rVV10 run on Zr2Ti2GeSi (P4mm) finished: volume = 18.2 Å³/atom
r2SCAN meta-GGA run on Ga2AlSbAs2 (C222) finished: volume = 20.3 Å³/atom
DFT (PBEsol) run on Ta2Mo (P-3m1, no. 164) finished: volume = 16.7 Å³/atom
r2SCAN meta-GGA run on LiMgGaO3 (Imm2, no. 44) finished: volume = 8.8 Å³/atom
DFT-LDA run on Ba2AlTaO6 (Fm-3m, no. 225), at 15 GPa finished: volume = 11.5 Å³/atom
HISS run on AuCu2Zn (I-4m2, no. 119) finished: volume = 13.9 Å³/atom
DFT (PBEsol) run on CdZrF6 (Fm-3m, no. 225), at 16 GPa finished: volume = 16.2 Å³/atom
PBEsol+D3 run on ordered Ba0.5Sr0.5Te (R-3m, no. 166), under uniaxial strain of +3% in the [11-20] direction finished: volume = 38.4 Å³/atom